DFT results

* Ni2SiGe in P4/mmm: DFT (r2SCAN) (remark: doubtful: it includes the strain energy of another functional's geometry) E_f -0.07 eV/atom